added Na atom in a-Y₂O₃, charge +1, Fermi level at mid-gap, mean over cells' lowest sites | HSE06 on r²SCAN geometries (remark: not checked against measurements; a learned potential made the glass; the glass settled further in some cells) | solution energy referenced to the isolated Na atom -2.56 eV
H⁻ production by DEA to gas-phase PH(OH) with P(OH) as the neutral fragment | ωB97M-V//ωB97X-D3(BJ) (remark: not checked against measurements) | thermodynamic threshold (T = 0 K) 2.38 eV
the reaction SiH2F2* → SiH2F* + F* on W(110) | optB88-vdW//rev-vdW-DF2 (remark: the same calculation in rev-vdW-DF2 missed its lab check; it probably has a faster way to split) | activation barrier relative to the adsorbed reactant 0.45 eV | ETS relative to the gas-phase reactant -1.68 eV
amorphous 1:1:2 indium-gallium-zinc oxide, O atom (bonded to 1 In, 1 Ga and 2 Zn at 1.92 to 2.20 Å), defect-free, quenched sample 2 | LAK on r²SCAN geometries (remark: such values missed their lab check; a learned potential made the glass) | ¹⁷O quadrupolar coupling constant C_Q 1.96 MHz
pair of neutral Cd and Te atoms in vacuum, lowest electronic state found, relative to the separate atoms | scalar-relativistic ωB97M-V (remark: not checked against measurements) | interaction potential at an internuclear distance of 1.4 Å 48.74 eV | interaction potential at an internuclear distance of 1.5 Å 31.75 eV | interaction potential at an internuclear distance of 1.6 Å 20.61 eV | interaction potential at an internuclear distance of 1.8 Å 8.249 eV | interaction potential at an internuclear distance of 2 Å 2.706 eV | interaction potential at an internuclear distance of 2.2 Å 0.345 eV
diffusion of the Ru vacancy along the Σ3 (112)[1-10] symmetric tilt grain boundary in CsCl-type RuAl | RPBE (remark: not checked against measurements) | migration activation energy Ea,m parallel to [1-10] 1.72 eV | migration activation energy Ea,m parallel to [11-1] 2.31 eV | lowest-direction migration energy relative to bulk -0.24 eV | migration barrier in the easiest direction minus the bulk's, plus the segregation energy -0.41 eV
inward migration of N at the Si-terminated t-MoSi₂(112) surface, 1.2 N atoms/nm², from its most stable site on the surface to that up to 2.15 Å deep | BEEF-vdW + harmonic transition-state theory on rescaled rev-vdW-DF2 geometries and vibrations (remark: not checked against measurements) | log₁₀(k/s⁻¹) at 200 °C -10.8 | log₁₀(k/s⁻¹) at 300 °C -6.6 | log₁₀(k/s⁻¹) at 400 °C -3.7
reaction of HF with Si(OSiH₃)F₂–OSiH₃ (model compound for SiO₂) that cleaves the Si–O linkage in aqueous solution, 2 further explicit waters, etchant at 1 mol/L, associative path | ωB97M-V/SMD//B3LYP-D4 (remark: this method missed its lab check; the change with temperature is unreliable; rough, as its top isn't a saddle) | overall free-energy barrier ΔG‡ (80 °C, largest climb from the reactants or any earlier minimum) 54.1 kJ/mol | common logarithm of the transition-state theory (TST) rate per bond per second in 1 molar etchant at 80 °C 4.9